DFT results

We ran DFT (r2SCAN) on the (110) surface of trirutile Cr2WO6 and found that its ionization potential is 6.50 eV.

We ran the study of doping limits (r2SCAN, against HSE06's band edges) on orthorhombic PbTi2SnO6 (#38) and found that its n-type doping limit below the conduction band minimum is 0.78 eV.

We ran r2SCAN+rVV10 on tetragonal PrPt2In6Sn (#139) and found that its shear modulus μ is 38 GPa and its elastic modulus is 99 GPa.

We ran DD-RSH-CAM with spin-orbit coupling on HfF4 (C2/c) and found that its calculated bandgap is 11.35 eV.